We ran PBEsol+D3 on rhombohedral ordered In0.5Al0.5N (R3m) (+1.6% biaxial strain in the (10-10) plane) and found that its strain energy per atom is 6.079 meV/atom and its average in-plane normal stress (+ tensile, − compressive) is 4.659 GPa. We ran r2SCAN on trigonal RbPtO6Cl (P312) (+1% uniaxial strain along [0001], other dimensions held) and found that its strain energy per atom is 0.312 meV/atom and its uniaxial stress σ (positive in tension) is 0.664 GPa. We ran r2SCAN on rhombohedral Na2LaO6I (R-3) (+2% biaxial strain in the (11-20) plane, other dimensions held) and found that its strain energy per atom is 7.321 meV/atom and its average in-plane normal stress (+ tensile, − compressive) is 4.032 GPa. When thortveitite-type In2Ge2O7 (C2/m) (+2.4% shear strain between [100] and [010]) is calculated with SCAN+rVV10, the strain energy per atom is 0.317 meV/atom and the τ_shear is 1.087 GPa. When trigonal Sn3Pt2S8Se2 (P3m1) (-1% uniaxial strain along [11-20]) is calculated with optPBE-vdW, the strain energy per atom is 0.867 meV/atom and the uniaxial stress σ (positive in tension) is -1.179 GPa. When rhombohedral BaPdCuGa (R3m) (-3% biaxial strain in the (0001) plane) is calculated with r2SCAN (remark: doubtful), the strain energy per atom is 19.93 meV/atom. We ran r2SCAN on SC16 GaAs (+3% uniaxial strain along [001], other dimensions held) and found that its strain energy per atom is 7.585 meV/atom and its uniaxial stress σ (positive in tension) is 3.788 GPa. We ran SevenNet-l3i5 (machine-learned potential) on rhombohedral B4PAs2Sb (R3m) (+1% biaxial strain in the (11-20) plane, other dimensions held) and found that its strain energy per atom is 2.614 meV/atom and its average in-plane normal stress (+ tensile, − compressive) is 2.847 GPa. When cubic CuBC4N4 (P-43m) (-1.2% biaxial strain in the (111) plane) is calculated with r2SCAN, the strain energy per atom is 0.688 meV/atom and the average in-plane normal stress (+ tensile, − compressive) is -0.564 GPa. When GaSb (-1.5% biaxial strain in the (110) plane) is calculated with LDA, the strain energy per atom is 4.783 meV/atom and the average in-plane normal stress (+ tensile, − compressive) is -1.873 GPa. We ran MACE-MPA-0 (machine-learned potential) on orthorhombic GeGa2O4 (Ama2) (+2% biaxial strain in the (010) plane) and found that its strain energy per atom is 4.442 meV/atom and its average in-plane normal stress (+ tensile, − compressive) is 2.286 GPa. We ran PET-OMat-S (machine-learned potential) on triclinic CdAl2SeTe3 (P1) (+3% uniaxial strain along [010]) and found that its strain energy per atom is 2.394 meV/atom and its uniaxial stress σ (positive in tension) is 0.820 GPa.